DFT results

strontium silicide Sr$_2$Si [Pnma]
functional: HSE06+D3
calculated band gap: 0.70 eV

intermetallic Pr$_8$Ru$_3$Ir$_2$ [C2/m]
functional: r2SCAN meta-GGA
density: 7.94 g/cm³
energy above competing phases: 87 meV/atom
states at Fermi level: 0.30 per eV per atom

CdAlSbTe [R3m]
functional: r²SCANh
calculated least direct gap: 1.93 eV
calculated band gap with spin-orbit coupling: 1.69 eV
density: 5.08 g/cm³
energy above competing phases: 20 meV/atom

SbAsS$_3$ [Pnma]
functional: HSE06, with r²SCAN's spin-orbit correction
calculated band gap in the photodiode: 1.25 eV

aluminum silicide Al$_8$Si [I4/mmm]
functional: r2SCAN meta-GGA
volume: 15.6 Å³/atom

HfGeO$_4$ [I4$_1$/a]
functional: r²SCAN+rVV10
calculated least direct gap: 5.15 eV

CdGa$_4$Sb$_4$S [R3m]
functional: HSE06 hybrid DFT
calculated band gap: 0.76 eV

intermetallic Th$_6$Cd$_{23}$ [Fm$\bar{3}$m]
functional: r2SCAN meta-GGA
shear modulus: 33 GPa
Young's modulus: 86 GPa

Pr2Pt4Al3 [Cmce], (021) surface
functional: r2SCAN meta-GGA
work function: 3.28 eV

magnesium ruthenium germanide Mg$_2$RuGe [P6$_3$/mmc]
functional: r²SCAN+rVV10
formation energy: -0.24 eV/atom

lithium titanium vanadium oxide Li$_4$Ti$_5$V$_3$O$_{16}$ [Cm]
functional: r²SCAN+U
formation energy: -2.90 eV/atom

tantalum oxide Ta$_2$O$_5$ [Pmmn]
functional: r2SCAN meta-GGA
net magnetic moment: 0.00 μB/atom

Cd$_2$OTe [I$\bar{4}$2d]
functional: HSE06 hybrid DFT
net magnetic moment: 0.00 μB/atom

Pt2Mo-type MoNi$_2$(0 1 3), NM calculation
functional: r²SCAN+rVV10
work function: 4.90 eV

Hf2IrGe [P21/m], (012) surface
functional: r2SCAN meta-GGA
work function: 4.26 eV

YCu2ScTe4 [P2/m]
functional: r2SCAN meta-GGA
shear modulus: 25 GPa
Young's modulus: 64 GPa

LiNiRhF6 [P42nm]
functional: Boltzmann equation in the hybrid HSE06
remark: without scattering by spins
ratio of the best direction's lattice thermal conductivity to the worst's at 300 K by the Boltzmann equation in HSE06: 1.10
lattice thermal conductivity in its worst direction at 300 K by the Boltzmann equation in HSE06: 5.88 W/(m K)
mean lattice thermal conductivity at 300 K by the Boltzmann equation in HSE06: 6.08 W/(m K)

Sc4V2O9 [P-3c1]
functional: r²SCAN+U, with HSE06's ε∞
highest vibration at Γ, with the longitudinal shift: 746 cm⁻¹
largest principal refractive index: 2.13

Al(IO3)3 [P63]
functional: r2SCAN meta-GGA
largest coupling of a longitudinal thickness vibration: 41.8 %
largest longitudinal piezoelectric strain coefficient: 35.9 pC/N
largest longitudinal piezoelectric stress coefficient: 1.46 C/m²
largest transverse coefficient e31,f of a clamped film: 0.13 C/m²
largest longitudinal piezoelectric voltage coefficient: 359.2 mV m/N
largest harvesting figure e31,f²/ε: 0.2 GPa

ordered HgSe$_{0.5}$S$_{0.5}$ [P$\bar{4}$m2]
functional: r²SCAN+rVV10
calculated band gap: 0.00 eV

manganese palladium arsenide MnPd$_2$As [Fm$\bar{3}$m], (1 1 1)-oriented surface
functional: r2SCAN meta-GGA
remark: perhaps lowered by a distortion
surface energy: 0.96 J/m2

Al$_{17}$O$_{21}$N$_3$ [P1]
functional: G0W0 from r²SCAN
calculated least direct gap by G0W0 with spin-orbit coupling: 7.34 eV
calculated excess of the least direct gap over the band gap by G0W0 with spin-orbit coupling: 0.02 eV

calcium erbium telluride Ca$_2$Er$_3$Te$_6$ [C2/m]
functional: r2SCAN meta-GGA
product of λ and the phonons' mean square energy in r2SCAN: 32 meV²
logarithmic mean energy of the phonons that couple in r2SCAN: 11.2 meV

ordered Ga$_{0.5}$Al$_{0.5}$Sb [P$\bar{4}$m2]
functional: r²SCAN+rVV10
volume: 28.9 Å³/atom